Computed values

Calculations on orthorhombic VCr3 (space group Cmcm, no. 63) with optPBE-vdW yield a density of states within about 0.2 eV of the Fermi level of 0.583 states/eV per atom.
With GAM, we obtain for Sc6HfTi3N8 (space group Cm) (remark: doubtful: it includes the strain energy of another functional's geometry) a formation energy of -1.03 eV per atom.
With MACE-MPA-0 (machine-learned potential), we obtain for trigonal Nb3VGa2C2 (space group P3m1, no. 156) (remark: without LO-TO splitting) a highest zone-center phonon frequency of 543 cm⁻¹.
Calculations on hexagonal HoCuPb (space group P63mc, no. 186) with DFT (PBEsol) yield a volume of 22.0 Å³ per atom.